First-principles data

a-SiO2 slab with 4.1 surface OH per nm², reaction Ru(tmm)(CO)3 → Ru(tmm)(CO)2* + CO (Ru(tmm)(CO)3 = tricarbonyl(trimethylenemethane)ruthenium) at a full inhibitor layer of trimethoxy(propyl)silane (bound by Si(nPr)(OMe)3 + H* → SiC5H13O2* + CH4O; 2.8 per nm²), 1.45 nm² cell by rev-vdW-DF2//r2SCAN+rVV10 (remark: not checked against measurements; a structure isn't fully relaxed; from a constrained structure, not a true saddle; one patch of a glass that a learned potential made; the slab has a lower form) -> apparent barrier (transition state vs. separated reactants) 6.32 eV, barrier height measured from the adsorbed state 6.72 eV, ΔE‡ shift of the TS level by the inhibitor (inhibited − uninhibited, best site on each) 5.23 eV
W(110) (clean surface), reaction Hf(NMe2)4 → C8H23HfN4* + H* (by C-H scission; Hf(NMe2)4 = tetrakis(dimethylamido)hafnium) at a full inhibitor layer of benzaldehyde (bound by benzaldehyde → C7H5O* + ½ H2; 2.0 per nm²), less one molecule per cell,, 1.48 nm² cell by rev-vdW-DF2//r2SCAN+rVV10 (remark: not checked against measurements) -> apparent barrier (transition state vs. separated reactants) -1.22 eV, barrier height measured from the adsorbed state 0.70 eV, ΔE‡ shift of the TS level by the inhibitor (inhibited − uninhibited, best site on each) 1.82 eV, reaction energy from the separated reactants to the adsorbed products -2.57 eV